DFT results

ordered PbTe0.5Se0.5 (space group P4/mmm) by LDA (remark: doubtful: it includes the strain energy of another functional's geometry) => E_mix (ref. PbSe and PbTe, both Fm-3m) 33.33 meV atom⁻¹
ordered PbTe0.75Se0.25 (space group Pm-3m) by GFN1-xTB (tight binding) (remark: doubtful: the cell and its end members may not have kept one structure) => E_mix (ref. PbSe and PbTe, both Fm-3m) 36.80 meV atom⁻¹
Pb4TeSe3 (space group Pm-3m) by GGA-PBEsol => E_mix (ref. PbSe and PbTe, both Fm-3m) 25.64 meV atom⁻¹